DFT results

SbAsP2 (space group P1), +6.75% shear strain between [010] and [100] by MACE-MPA-0+D3(BJ) (machine-learned potential) → lowest optical-branch frequency at the BZ center (negative for an imaginary mode) 76.02 cm^-1
Al6P2As3Sb (space group Cm), -0.8% uniaxial strain along [001] by PET-MAD-S 1.6 (machine-learned potential) → lowest optical-branch frequency at the BZ center (negative for an imaginary mode) 77.09 cm^-1
tetragonal lanthanum dicarbide (space group I4/mmm) by PBEsol → lowest optical-branch frequency at the BZ center (negative for an imaginary mode) 288.1 cm^-1
GeNa6Se (space group P-6m2) by MACE-MPA-0 (machine-learned potential) → lowest optical-branch frequency at the BZ center (negative for an imaginary mode) 48.71 cm^-1
In2SeS (space group P-3m1), -3% biaxial strain in the (0001) plane by PET-OMAD-S+D3(BJ) (machine-learned potential) → lowest optical-branch frequency at the BZ center (negative for an imaginary mode) 16.85 cm^-1
ordered Sc0.5Al0.5N (space group R-3m), biaxially strained by +2% in the (11-20) plane, cell otherwise fixed by PET-OMat-S (machine-learned potential) → lowest optical-branch frequency at the BZ center (negative for an imaginary mode) 173.4 cm^-1
ordered Hg0.25Zn0.75Se0.5Te0.5 (space group Pmm2), under uniaxial strain of +1.5% in the [100] direction, other dimensions fixed by PBEsol → lowest optical-branch frequency at the BZ center (negative for an imaginary mode) 24.76 cm^-1
ordered Nb0.75Ta0.25Si2 (space group C222) by PET-OMat-S (machine-learned potential) → lowest optical-branch frequency at the BZ center (negative for an imaginary mode) 141.7 cm^-1